Computed values

formula; space group; theory; density of states at the Fermi level [per eV per atom]
Rh2PdB2; Cc; DFT (r2SCAN); 0.30
MgHf2Ti3N6 (magnesium hafnium titanium nitride); C2/m; DFT (r2SCAN); 0.27
VFePt2 intermetallic; P4/mmm; DFT (r2SCAN); 0.56
Fe6NiGe (iron nickel germanide); C2/m; DFT (r2SCAN); 0.74
ScRuSb (scandium ruthenium antimonide); P-62m; DFT (r2SCAN); 0.36
Mn22FeC6 (manganese iron carbide); Fm-3m; DFT (r2SCAN); 0.58
RbTl2NpCl8 (rubidium thallium neptunium chloride); P2/m; r2SCAN+rVV10; 0.16
Ca4RhGe (calcium rhodium germanide); C2/c; DFT (r2SCAN); 0.48
Ca2Pd6Ge; P-3m1; DFT (r2SCAN); 0.29
TiTaIrPt intermetallic; I-4m2; DFT (r2SCAN); 0.78
Mg4Ru5P2 (magnesium ruthenium phosphide); Pbam; DFT (r2SCAN); 0.49
Ba2Ir2Sn; C2/c; DFT (r2SCAN); 0.21